r2SCAN meta-GGA predicts that Mo₄Ti₃HfN₄ [I4mm, #107] has a bulk modulus K of 262 GPa.
GGA-PBEsol gives Bi₂SnAu₃ [Fmmm, #69] a bulk modulus K of 83 GPa.
r2SCAN meta-GGA gives Pt3NiAl4 [P4/mmm] a bulk modulus K of 196 GPa.
r2SCAN meta-GGA predicts that Pb₅Sn₃Ru [Amm2, #38] has a bulk modulus K of 49 GPa.